methylated amorphous SiO₂ as a model for SiOCH, with 2.8 Si–CH₃ nm⁻² and 1.4 OH nm⁻², reaction O-H* + Ru(tmm)(CO)3 → O-Ru(CO)3(tmm·H)* (Ru(tmm)(CO)3 = tricarbonyl(trimethylenemethane)ruthenium) at a full inhibitor layer of acetic acid (bound by AcOH + OH* → C2H3O2* + H2O; 0.7 per nm²), supercell area of 1.45 nm²
functional: optB88-vdW//r2SCAN+rVV10
remark: not checked against measurements; one patch of a glass that a learned potential made; the slab may have a lower form
transition-state level, with the zero of energy at the separated reactants: 1.85 eV
activation energy from the adsorbed state: 2.53 eV
ΔE‡ shift of the TS level by the inhibitor (inhibited − uninhibited, best site on each): 1.63 eV
reaction energy before product desorption, relative to the separated reactants: 0.89 eV

amorphous InGaZnO4 with 6.9 OH per nm², O atom (in H3OSi; bonded to H and Si; accepting an H bond from O, donating an H bond to O) of the adsorbed product of the step O-SiH3* + H2O → O-SiH2(OH)* + H2 (earlier: SiH3(NiPr2) binds at O-H and loses NiPr2 as HNiPr2), coverage 0.86 per nm²
functional: r2SCAN ΔSCF on r2SCAN+rVV10 geometries
remark: not checked against measurements; one small patch, and a learned potential made the glass; the surface is metastable, as it has a lower form; the product may have lower forms
XPS chemical shift of O 1s vs. O bonded to 2 H in H₂O(g): -3.36 eV
initial-state contribution to the oxygen 1s chemical shift from oxygen with 2 bonded hydrogen neighbours in H₂O vapour: -0.67 eV
electronic relaxation part of the oxygen 1s XPS shift, referenced to O attached to 2 H in H₂O vapour: -2.69 eV

isolated slab with 12 metal-atom layers built from bulk ferroelectric Pca21 HfO₂ in the (101) orientation, polarization along c, 1 OH⁻ adsorbed on the positive surface and 1 H⁺ on the negative surface per 36 Å² cell
functional: r2SCAN+rVV10
remark: not checked against measurements
average cation Bader charge in cation layer 7 (counted from the positive polar surface): 2.66 e
average cation Bader charge in cation layer 8 (counted from the positive polar surface): 2.66 e
average cation Bader charge in cation layer 9 (counted from the positive polar surface): 2.66 e
average cation Bader charge in cation layer 10 (counted from the positive polar surface): 2.66 e
average cation Bader charge in cation layer 11 (counted from the positive polar surface): 2.66 e
average cation Bader charge in cation layer 12 (counted from the positive polar surface): 2.60 e

Si, Mnᵢ, total magnetization (μB): 5 for q = +2, 4 for q = +1
functional: DFT-r2SCAN
remark: such values missed their lab check
reorganisation energy λ for q = +2, starting at the q = +1 equilibrium geometry: 0.07 eV
Huang–Rhys factor for lattice relaxation after the charge-state change +1 → +2, evaluated in charge state +2: 2.6
energy of the effective phonon mode at charge +2, 1D configuration coordinate for the +2/+1 transition: 25 meV
reorganisation energy λ for q = +1, starting at the q = +2 equilibrium geometry: 0.06 eV
Huang–Rhys factor for lattice relaxation after the charge-state change +2 → +1, evaluated in charge state +1: 2.5
energy of the effective phonon mode at charge +1, 1D configuration coordinate for the +2/+1 transition: 26 meV

bare Ru(0001), reaction Ru(tmm)(CO)3 → C7H5O3Ru* + H* (by C-H scission; Ru(tmm)(CO)3 = tricarbonyl(trimethylenemethane)ruthenium) at a full inhibitor layer of trimethoxy(propyl)silane (bound by Si(nPr)(OMe)3 → SiC6H15O3* + ½ H2; 1.9 per nm²), 1.57 nm² cell
functional: r2SCAN+rVV10
remark: an unconfirmed saddle; the inhibitors move aside, over an unknown barrier
d(C–H) of the reacting pair at the TS: 1.68 angstrom
d(H–Ru) of the reacting pair at the TS: 1.63 angstrom
d(C–Ru) of the reacting pair at the TS: 2.10 angstrom